crystal & space group & theory & result \\
\hline
Cu5MgO8 & I-4m2 & r2SCAN+U & largest atom-resolved magnetic moment 0.99 μB; μ_0M_s 0.00 T \\
monoclinic SrLaZnRuO6 & #4 & r²SCAN & magnetic moment per atom 0.00 μ_B/atom \\